Calculated properties

formula & symmetry & system & theory & remark & result \\
\hline
SiO$_{2}$ (amorphous, dried, strained exposed Si, 1.4 free OH/nm²) & - & reaction [C4H9S]* + HfCl4 → Cl* + [C4H9S]HfCl3 at a full inhibitor layer of butanethiol (bound by BuSH → C4H9S* + H*; 0.7 per nm²), 1.45 nm² cell & HSE06-D3(BJ)//r2SCAN+rVV10 & not checked against measurements; one patch of a glass that a learned potential made; the slab has a lower form & transition-state energy referenced to the reactants at infinite separation 0.46 eV; activation barrier from the adsorbed state 1.57 eV; reaction energy from the separated reactants to the adsorbed products -0.24 eV; ΔE$_{rxn}$ (separated reactants → separated products) 0.73 eV \\
gas-phase ion-pair formation e⁻ + GaMe(SH) → GaMe⁺ + SH⁻ + e⁻ & - & - & ωB97M-V//ωB97X-D3(BJ) & not checked against measurements & thermochemical reaction threshold ΔE(0 K) 7.53 eV \\
Al solute at the (10$\bar{1}$1)[1$\bar{2}$10] symmetrical tilt grain boundary in hcp Ru & - & substituting for Ru 1.9 Å from the boundary plane, one solute atom per 0.66 nm² & DFT (r2SCAN) & this method missed its lab check & energy change on moving the solute from a substitutional site in bulk Ru to the segregation site -0.13 eV \\
LiNbO3 & R3c & LiNbO3-type structure, in biaxial tension in (0001), equal strains in the plane, free along its normal & DFT (r2SCAN) & not checked against measurements; in r2SCAN an instability sets in before the peak & first-peak true stress of the perfect crystal in biaxial tension 11.9 GPa; engineering strain at the ideal biaxial strength 10 %; ratio of theoretical strength to biaxial modulus (σ$_{th}$/M) 0.052 \\
substitutional Cl on the O site in amorphous Ga-Zn-O (Ga:Zn = 1:5) & - & at an O site originally bonded to Ga at 1.82 Å, Ga at 1.84 Å, Zn at 1.98 Å & DD-PBE0 & a learned potential made the glass; not checked against measurements; one site in one model & energy of the oxygen vacancy filling reaction with half a molecule of Cl$_{2}$ (defect charge 0 unfilled and +1 filled, Fermi level at the conduction band minimum, negative if favoured) -1.22 eV; energy of the oxygen vacancy filling reaction with half a molecule of Cl$_{2}$ (defect charge +2 unfilled and +1 filled, Fermi level at the conduction band minimum, negative if favoured) -2.38 eV \\
amorphous-Al$_{2}$O$_{3}$/bixbyite-In$_{2}$O$_{3}$(001) stack & - & O atom (bonded to 1 H at 0.96 Å and 2 Al at 1.81 to 1.87 Å; bonded to the added H; 3.6 Å into the amorphous Al2O3 from the interface) at interstitial H (charge +1; 4.2 Å into the amorphous Al2O3 from the interface) in a stack & PBEsol ΔSCF on HSE06 geometries & atoms' shifts narrowly missed their lab check; one small model of the interface; includes a wider rearrangement of the stack & O 1s binding energy shift with respect to the same atom without the defect 2.25 eV; O 1s binding-energy shift excluding final-state screening, vs. the same atom with no defect 1.82 eV; final-state component of the O 1s CLS vs. the same atom in the defect-free cell 0.43 eV \\
ZnInGaO$_{4}$ (indium gallium zinc oxide) & R3m & Ca$_\text{Ga}$ & DD-RSH-CAM & a lower state may be missing; a further charge may be stable; this method missed its lab check & lowest stable defect charge state -1 e \\
clean (0001) surface of ruthenium in comparison with amorphous SiO$_{2}$ bearing 4.1 OH per square nanometer & - & initial uptake of bis(acetylacetonato)dicarbonylruthenium after the inhibitor aniline (100 Pa; a full layer wherever it stays), precursor at 10 Pa & transition-state theory on rev-vdW-DF2//r2SCAN+rVV10 (no better than guessing on published processes) & this method missed its lab check on sticking probabilities; first steps on ideal surfaces, not a film's selectivity; one patch of a glass that a learned potential made; the limits are for a further step that takes 1 s or no time; the slab has a lower form; this approach missed its lab check on selectivity; uptake on Ru(0001) may be too high; uptake on SiO2 is rough & log10 uptake-rate ratio, Ru(0001) over SiO$_{2}$, at 150 °C (lower bound) 6.8; log10 uptake-rate ratio, Ru(0001) over SiO$_{2}$, at 350 °C (lower bound) 7.2; upper limit of log10(R_Ru(0001)/R_SiO$_{2}$) for uptake at 150 °C 12.8; upper limit of log10(R_Ru(0001)/R_SiO$_{2}$) for uptake at 350 °C 10.0 \\
zinc-blende Ge$_{0.5}$Si$_{0.5}$ & F$\bar{4}$3m & Sr$_\text{Si}$ & DD-RSH-CAM & a charge may not be stable; not converged with the cell's size & transition level ε(2-/1-) measured from the VBM 0.79 eV; transition level ε(2-/1-) measured down from the CBM 0.21 eV \\
H-terminated Si(100)-(2×1), one H per surface dimer atom & - & reaction Si-H* + HfCpCl3 → Si-HfCl3* + CpH (HfCpCl3 = trichloro(cyclopentadienyl)hafnium), 1.18 nm² cell, gas at 10 Pa & transition-state theory on r2SCAN+rVV10 & this method missed its lab check on sticking probabilities; the saddle may be that of another motion; with estimated vibrations & log10 of the pre-exponential factor for the reaction from the adsorbed state in s⁻¹ at 250 °C 11.9; log10 of the surface reaction rate constant relative to the adsorbed state, k in s⁻¹, T = 250 °C -7.8 \\
3C-silicon carbide & - & K$_\text{Si}$, charge +1, 2 unpaired electrons & DFT (r2SCAN) & - & K off-site displacement Δr 0.02 Å \\
AlN(10-10), with one F on each top Al and one H on each top N, after adsorbing 6.5 HF per nm² & - & 0.93 nm² cell & r2SCAN+rVV10 & a rebuilt layer, which a real surface needn't reach & number of severed backbonds in the slab cell 8 \\